Simulation summary

At the RPBE//rev-vdW-DF2 level, NiI2 adsorbed on Al-terminated NiAl(100) (remark: the same calculation in rev-vdW-DF2 missed its lab check on binding energies) shows a harmonic ΔG_ads at 200 °C, 10 Pa of -2.92 eV, a harmonic ΔG_ads at 300 °C, 10 Pa of -2.65 eV and a harmonic ΔG_ads at 400 °C, 10 Pa of -2.38 eV.